MnPd6Cu2 (space group C2/m) | r²SCAN | formation energy: -0.14 eV per atom
La₈AuGa₂ (space group #12) | r²SCAN | formation energy: -0.41 eV per atom
Cs₂SiOS₂ (space group #2) | r2SCAN+rVV10 | formation energy: -1.81 eV per atom
Hg2I3Cl (space group Pmm2) | r2SCAN+rVV10 | formation energy: -0.43 eV per atom
NaAgPuSe₃ (space group #63) | r2SCAN+rVV10 | formation energy: -1.18 eV per atom
RbCrP₂Se₂S₅ (space group #5) | r2SCAN+rVV10 | formation energy: -0.67 eV per atom
In₇Br₉ (space group #205) | r2SCAN+rVV10 | formation energy: -0.81 eV per atom
K₂EuF₆ (space group #71) | r²SCAN | formation energy: -3.15 eV per atom
MnFeSi (space group P3m1) | r²SCAN | formation energy: -0.22 eV per atom
BiCuO₂ (space group #194) | r²SCAN | formation energy: -0.88 eV per atom
Li₂PaPd₅ (space group #139) | r²SCAN | formation energy: -0.63 eV per atom
Ac₆BiO₁₂ (space group #148) | r²SCAN | formation energy: -3.07 eV per atom
BaCaGa (space group I4mm) | r²SCAN | formation energy: -0.33 eV per atom
Rb2CdThO4 (space group P2/m) | r²SCAN | formation energy: -2.33 eV per atom
AcPdTeO₆ (space group #163) | r²SCAN | formation energy: -1.75 eV per atom
ordered Ba₀.₄Sr₀.₄Ca₀.₂TiO₃ (space group #6) | r²SCAN | formation energy: -3.42 eV per atom
SnSi₂Te₆ (space group #15) | r2SCAN+rVV10 | formation energy: -0.03 eV per atom
PbLuCuS₃ (space group #63) | r²SCAN | formation energy: -1.27 eV per atom
Cr₃Fe₂Si₂ (space group #160) | r²SCAN | formation energy: -0.06 eV per atom
Rh₃Ir₃Pt (space group #148) | r²SCAN | formation energy: -0.01 eV per atom
Li3Pt2Si (space group I41/amd) | r²SCAN | formation energy: -0.74 eV per atom
VNiZn (space group I4mm) | r²SCAN | formation energy: -0.15 eV per atom
Sc₆CBi₂ (space group #225) | r²SCAN | formation energy: -0.58 eV per atom
TiSe₂ (space group #166) | r2SCAN+rVV10 | formation energy: -1.27 eV per atom
Ti₂RuPt (space group #63) | r²SCAN | formation energy: -0.86 eV per atom
Ag₂Cr₂TiS₆ (space group #162) | r²SCAN | formation energy: -0.93 eV per atom
SrCa₂Rh₃O₈ (space group #160) | r²SCAN | formation energy: -1.88 eV per atom
Pb₂GaSbS₅ (space group #36) | r²SCAN | formation energy: -0.61 eV per atom
YAgAuZn (space group #216) | r²SCAN | formation energy: -0.43 eV per atom
RbLiHgSe₂ (space group #119) | r2SCAN+rVV10 | formation energy: -1.02 eV per atom
ThB₁₂H₁₂ (space group #9) | r²SCAN | formation energy: -0.21 eV per atom
Ta₄Rh₅Ir (space group #2) | r²SCAN | formation energy: -0.58 eV per atom